gas-phase electron-impact dissociative ionization e + RuF2(OH) → RuF(OH)⁺ + F + 2e by r²SCAN-D4//ωB97X-D3(BJ) (remark: not checked against measurements; a ground state's spin is unsure) → thermodynamic threshold energy at 0 K 13.08 eV